Calculated properties

Within PBE, the (001) surface of MnFeAl2Sn2 (P-4m2) (6.0 Å film) is found to have a vacuum work function of 4.51 eV.
Within LDA, monoclinic Ge$_{9}$Si (Cm, monoclinic) is found to have a V/N of 22.0 Å^3/atom.
Within PBE, an antimony-on-indium substitution in fluorite-type In$_{2}$Pt (1 of 16 replaced) is found to have a substitutional energy of 0.17 eV.
Within HSEsol, the (11-20) surface of Y2GaInN4 (R-3m) (5.0 Å film) is found to have a theoretical bandgap of 0.76 eV.
delafossite CuInO$_{2}$ (R$\bar{3}$m, rhombohedral) was studied in PBEsol, where its unit-cell parameter a equals 3.295 Å and its lattice constant c equals 17.27 Å. As measured, it has a = 3.292, c = 17.388 Å (delafossite).
Au2In3Sn (R3m) was studied in PBE, where its near-Fermi-level density of states (DOS, window half-width ≈ 0.4 eV) equals 0.367 states/eV per atom.
Within GFN1-xTB (tight binding), a gallium-on-tin substitution in orthorhombic Ge$_{7}$Sn (Pmm2, orthorhombic) (1 of 4 replaced) is found to have a near-Fermi-level density of states (DOS, window half-width ≈ 0.4 eV) of 0.127 states/eV per atom.
Within PET-MAD-S 1.6+D3(BJ) (machine-learned potential), a 2D sheet of monoclinic GeS$_{2}$Se$_{2}$Sn (Pm, monoclinic) (1 ML) is found to have a ΔH$_{f}$ of -0.28 eV atom⁻¹.
Within optB86b-vdW, a 2D sheet of 1T-HfS$_{2}$ (P$\bar{3}$m1, trigonal) (1 ML) is found to have an E$_{vac}$ − E$_{CBM}$ of 5.26 eV.
A neutral Te-on-In antisite in a sheet of GeIn2Te4 (28-atom cell) was studied in r2SCAN (remark: doubtful), where its vacuum work function equals 4.80 eV.
tetragonal AgCuI$_{2}$ (P$\bar{4}$m2, tetragonal) was studied in PBE0 (remark: doubtful: it includes the strain energy of another functional's geometry), where its ΔE$_{mix}$ vs. F$\bar{4}$3m CuI and F$\bar{4}$3m AgI equals 8.899 meV/atom.
The (110) surface of TaC (F-43m) (6.8 Å film) was studied in r2SCAN, where its E$_{vac}$ − E$_{CBM}$ equals 4.04 eV.
Within HSE06, InAlGa4As6 (P3m1) (remark: doubtful: it includes the strain energy of another functional's geometry) is found to have a ΔE$_{mix}$ vs. P3m1 InGa$_{5}$As$_{6}$ and P3m1 InAl$_{5}$As$_{6}$ of 0.013 meV/atom.
A strontium-on-thorium substitution in cubic Pt$_{2}$Th (Fd$\bar{3}$m, cubic) (1 of 8 replaced) was studied in PET-OMat-S (machine-learned potential), where its substitutional energy equals 0.16 eV.
tetragonal AsIn$_{2}$P (P$\bar{4}$m2, tetragonal) was studied in r2SCAN, where its electron effective mass m* equals 0.04 mₑ.
hexagonal BaS$_{3}$Ta (P6$_{3}$/mmc, hexagonal) was studied in PBE (remark: doubtful), where its near-Fermi-level density of states (DOS, window half-width ≈ 0.4 eV) equals 0.259 states/eV per atom.